Calculated properties

r2SCAN predicts that the B-S pair (interstitial B and S on Cu's site) in Cu (copper) (space group #225) (108-site supercell, pair distance 3.45 Å, no shared host neighbors, B coordinated to 6 Cu) has a change in relaxation volume upon pair formation of 1.2 Å³, a maximum host-atom displacement of 0.17 Å, a QTAIM atomic charge q(B) of -0.27 e, a minimum B-Cu distance of 1.94 Å, a QTAIM atomic charge q(S) of -0.73 e and a minimum S-Cu distance of 2.35 Å.